Calculated properties

NbSSe, 2D sheet, +3% biaxial strain in its plane | DFT-r2SCAN | DOS near EF (about ±0.2 eV): 1.023 states/eV per atom | E(ε) − E(0): 24.25 meV/atom | average in-plane stress σ2D (+ tensile, − compressive): 3.734 N/m